First-principles data

## bilayer of α-In2Se3-type Ga2Se3 (fourfold side down) in AbBcA CaAbC stacking, stacking listed bottom to top, anions in uppercase
optB86b-vdW results
remark: not checked against measurements; rough, as the gap is nearly or fully closed
calculated electronic band gap: 0.05 eV

## amorphous SiO2 film surface with an areal OH density of 4.1/nm², reaction O-H* + SiH3(NiPr2) → O-SiH2(NiPr2)* + H2 (SiH3(NiPr2) = (diisopropylamino)silane), cell footprint 1.45 nm²
ωB97M-V//r2SCAN+rVV10 results
remark: not checked against measurements; one patch of a glass that a learned potential made; the slab has a lower form
overall reaction energy, separated reactants to separated products: -1.58 eV
ΔEr for non-interacting reactants going to non-interacting products, with the surface annealed: -1.68 eV

## bare molybdenum(110), reaction Mo(PhEt)2 → Mo(PhEt)* + PhEt* (Mo(PhEt)2 = bis(ethylbenzene)molybdenum) at a full inhibitor layer of acetylacetone (enol) (bound by Hacac → C5H7O2* + ½ H2; 3.3 per nm²), cell footprint 1.54 nm²
rev-vdW-DF2//r2SCAN+rVV10 results
remark: not checked against measurements; a structure isn't fully relaxed; from a constrained structure, not a true saddle; its electronic state is in doubt; the inhibitors move aside, over an unknown barrier
transition-state energy referenced to the reactants at infinite separation: 8.38 eV
activation energy Ea referenced to the adsorbed state: 9.02 eV
ETS(inhibited) − ETS(uninhibited), each at its best site: 11.28 eV

## Σ33 [1-10](225) symmetric tilt boundary in RuAl (CsCl structure)
RPBE results
remark: not checked against measurements; a lower structure may exist
γGB: 1.244 J m-2